Simulation summary

Task: estimate the DD-PBE0 result for interstitial H in amorphous In-Ti oxide (In:Ti = 5:1) (mean over sites) (remark: a learned potential made the glass; leaves out levels buried in the valence band, so may be too shallow).
Answer: filled Kohn-Sham level of H relative to the conduction band minimum (charge -1) -2.87 eV

Task: estimate the HSE06 result for H interstitial in amorphous In-Ga-O (In:Ga = 3:1) (site-averaged (17 sites), 2 In around each site) (remark: a learned potential made the glass; probably too shallow; leaves out levels buried in the valence band; some of its traps are shallow in r2SCAN, and may ionise in a larger cell).
Answer: filled Kohn-Sham level of H relative to the conduction band minimum (charge -1) -1.71 eV